Simulation summary

According to r2SCAN ΔSCF on r2SCAN+rVV10 geometries, a surface N atom (bonded to 3 H and Ga; donating 2 H bonds to N, donating an H bond to O; 0.1 Å below the adsorbate-free surface's top heavy atom) beside reacted hexafluoroacetylacetone (enol) (split into C5HF6O2 (with no bond to the surface) and H (on N)) on NH2-terminated GaN(0001) with NH3 replacing NH2 on one in four of the top Ga atoms (areal coverage of 0.95 per square nanometer) (remark: its lab check passed, but had no case like this; the slab has an unscreened polarization field; other products may be lower) has a final-state (screening) part of the N 1s shift (relative to the substrate's own line) of 1.48 eV.